DFT results

Formula & System & Theory & Remark & Adsorption energy E$_{ads}$ (negative = exothermic) [eV] \\
\hline
tBuCOOH adsorbed on amorphous SiO2 with 2.1 OSiMe3 and 2.1 OH per nm² & molecular adsorption, coverage 0.69 nm⁻² & rev-vdW-DF2//r2SCAN+rVV10 & not checked against measurements; distant slab atoms move, so it may depend on the cell's size; one small patch, and a learned potential made the glass; the surface is metastable, as it has a lower form; at best metastable, as a reacted form is lower in r2SCAN+rVV10 & -0.80 \\